Simulation summary

With r2SCAN meta-GGA, we obtain for an O atom (bonded to 1 In, 1 Ga and 1 Zn; 3.42 Å from the defect) at interstitial H (charge -1; as a hydroxyl; nearest metals Ga at 2.5 Å, Ga at 2.7 Å, In at 2.7 Å, Ga at 3.3 Å and Zn at 3.3 Å) in a-InGaZnO4 at a low density of 5.24 g/cm³ (remark: not checked against measurements; a learned potential made the glass; metals trap two of the electrons, and in HSE06 such forms are almost never as stable as charge +1; includes a lasting rearrangement of the glass; without the cell's charged background, about 0.2 eV higher per unit of positive charge; with the core hole its sign may differ) an O 1s binding energy shift without final-state effects, relative to the O average in the defect-free film of 0.20 eV and an initial-state O 1s core-level shift (CLS) from the same atom's binding energy in the pristine structure of -0.56 eV.